Calculated properties

LMBJ gives Hg2GaAlCl4 (Cm) an orientationally averaged effective hole mass (harmonic average) of 0.184 m_e.

DFT-HSE06 gives the Sr-Ca-Ni compound Sr₂Ca₃Ni₂ (C2/m) a minimum optical phonon frequency ω_min at the Γ point (imaginary modes negative) of 67.70 1/cm.